Computed values

Calculations on an O atom (bonded to C, and to Hf of the surface) of intact adsorbed EtCOOH on a-HfO2 (6.7 OH/nm²) (coverage 0.84 per nm²) with PBEsol ΔSCF on r²SCAN+rVV10 geometries (remark: its lab check passed, but had no case like this; one small patch, and a learned potential made the glass) yield an O 1s core-level binding energy (CLBE, from the surface's pre-adsorption vacuum level, aligned to one measured peak) of 537.28 eV and a binding energy offset of the oxygen 1s photoemission peak from the substrate's own peak of 2.76 eV.

Calculations on the reaction O-Zr(C5H5)(NMe2)2* + O → O-Zr(C5H5)(NMe2)(NMeCH2)* + OH (hydrogen abstraction by a radical; following O-H* + ZrCp(NMe2)3 → O-Zr(C5H5)(NMe2)2* + HNMe2; the grafted Zr is bonded to two O of the surface) on hydroxylated monoclinic ZrO2(-111) with 4.5×10¹⁴ cm⁻² bridging OH groups (1.33 nm² cell) with rev-vdW-DF2//r²SCAN+rVV10 (remark: not checked against measurements) yield an E(separated products) − E(separated reactants) of -1.10 eV.

Calculations on the gas-phase reaction SiMe2(OMe)2 + NH3 → SiMe(NH2)(OMe)2 + CH4 with r²SCAN-D4//PBE0-D3(BJ) yield an enthalpy change of the reaction at 298 K of -66.5 kJ/mol.

Calculations on the Tc + Ba system (two neutral atoms in free space) (lowest electronic state found, relative to the separate atoms) with scalar-relativistic ωB97M-V (remark: not checked against measurements) yield a V(r = 1.4 Å) of 44.12 eV, a V(r = 1.5 Å) of 27.13 eV, a V(r = 1.6 Å) of 16.16 eV, a V(r = 1.8 Å) of 4.709 eV, a V(r = 2 Å) of 0.586 eV and a V(r = 2.2 Å) of -0.766 eV.

With r²SCAN + spin-orbit coupling + Boltzmann transport with a constant mean free path, we obtain for Ag3BO3 in R32 (r2SCAN structure) (remark: not checked against measurements; the lattice has imaginary phonons at 295 K in one or more functionals) a Δρ_⊥/ρ_0 (orbital, averaged over three axes, Bλ = 100 T·nm) of 0.60 %, a Δρ_⊥/ρ_0 (orbital, averaged over three axes, Bλ = 1000 T·nm) of 35 %, a longitudinal orbital magnetoresistance Δρ/ρ at Bℓ = 100 T nm, averaged over three axes of 0.12 % and a longitudinal orbital magnetoresistance Δρ/ρ at Bℓ = 1000 T nm, averaged over three axes of 4.9 %.

Calculations on silicon nitride Si-N hydrolysis (aqueous, H2PO4⁻-assisted, cluster model Si(NH2)3-N(SiH3)2) (3 further explicit waters, etchant at 1 mol/L, associative path) with ωB97M-V/SMD//B3LYP-D4 (remark: this method missed its lab check) yield a ΔG(TS4) vs. separated reactants (Si–N cleavage, 25 °C) of 23.1 kJ/mol and a G(product complex) − G(separated reactants) at 25 °C of -65.2 kJ/mol.

Calculations on oxygen vacancy (V_O) in amorphous indium gallium zinc oxide with In:Ga:Zn = 1:3:2 (168-atom sample no. 2) with DD-PBE0 + transition-state theory with r²SCAN prefactors (remark: a learned potential made the glass; not checked against measurements) yield an Arrhenius E_a of defect diffusivity D, charge +2, 100–400 °C of 2.06 eV and a log₁₀(D₀ / cm² s⁻¹) for charge state +2, 100–400 °C of -0.6.

Calculations on the exchange reaction Nb(CH3O)5(g) + SiH2Cl2(g) → Nb(CH3O)4Cl(g) + SiH2ClOCH3(g) with ωB97X-D3(BJ) yield an entropy change of the reaction at 298 K and 1 bar of 4.4 J/(mol K) and a change in zero-point energy on reaction of 3.3 kJ/mol.

With r²SCAN-D4//ωB97X-D3(BJ), we obtain for the gas-phase dissociative electron attachment e⁻ + Sn(allyl)Me3 → SnMe3⁻ + allyl (remark: not checked against measurements) a thermochemical reaction threshold ΔE(0 K) of 0.50 eV.

Calculations on the gas-phase dissociation SiH(NHtBu)2 → Si(NHtBu)2 + H with ωB97M-V//ωB97X-D3(BJ) (remark: not checked against measurements) yield a BDE at 0 K of 1.59 eV.

Calculations on interstitial H in a non-crystalline In-Ga-Zn mixed oxide (In:Ga:Zn = 4:2:3 by moles of metal) (mean over O sites bonded to 1 In + 3 Zn) with DFT (r2SCAN) (remark: a learned potential made the glass; not checked against measurements) yield a ΔE relative to the O-site average, q = +1 of -0.08 eV.

Calculations on the reaction CH3CH2C(C)O* + O* → CH3CHC(C)O* + OH* on Ru(10-15) with RPBE//rev-vdW-DF2 yield an activation energy relative to the separately adsorbed reactants of 1.23 eV.

Calculations on the wet-etch reaction in which HF in water breaks the Si-Si bond of silicon modeled as a SiH2(OH)-Si(OH)3 cluster (3 further explicit waters, etchant at 1 mol/L, associative path) with ωB97M-V/C-PCM//B3LYP-D4 (remark: this method missed its lab check; in ωB97M-V/SMD it lies below a neighboring minimum, so is no barrier from that side) yield a Gibbs free energy change at 25 °C from the separated reactants to the third transition state (3 H transfers) of 69.1 kJ/mol.

With PBE0-D3(BJ)//ωB97X-D3(BJ), we obtain for the gas-phase ion-pair formation e⁻ + Mo(NtBu)(NMe2)2 → Mo(NtBu)(NMe2)⁺ + NMe2⁻ + e⁻ (remark: not checked against measurements; a ground state's spin is unsure) a thermochemical reaction threshold ΔE(0 K) of 8.68 eV.

Calculations on the Pd interstitial (Pd_i) in cubic gallium(III) arsenide with hybrid DFT (HSE06) (remark: this charge state isn't settled) yield a nearest-neighbour Pd–As distance, charge state +1 of 2.47 angstrom.

With ωB97M-V//ωB97X-D3(BJ), we obtain for the gas-phase dissociative ionization e⁻ + InMe(NEtMe) → InMe⁺ + NEtMe + 2 e⁻ (remark: not checked against measurements) a thermochemical reaction threshold ΔE(0 K) of 8.43 eV.